{"compound": "Ga-doped PdGe(001)/Ge(111) interface (Ga on Ge site)", "system": "1.2×10¹⁴/cm²", "method": "hybrid DFT (HSE06)", "remark": "an idealized interface; the same calculation in r2SCAN failed its lab check", "electron Schottky barrier height [eV]": 0.44, "p-type Schottky barrier height [eV]": 0.31}
{"compound": "amorphous Si₀.₈Ta₀.₂O₂.₁/InGaAs₂", "method": "r2SCAN with hybrid band edges", "remark": "a learned potential made the glass; this method failed its lab check", "conduction band offset (CBO, Si₀.₈Ta₀.₂O₂.₁ relative to InGaAs₂) [eV]": 3.354, "valence band offset (VBO, hole barrier) [eV]": 4.369}
{"compound": "GaN (0001) with a Sc₃RuC₄ overlayer", "method": "DFT (r2SCAN)", "interfacial energy [J/m2]": 0.11}
{"compound": "ScPd2Ga on 4H-SiC(0001)", "method": "r2SCAN with HSE06 band edges", "remark": "this method failed its lab check", "n-type Schottky barrier [eV]": 1.62, "p-type Schottky barrier [eV]": 1.52}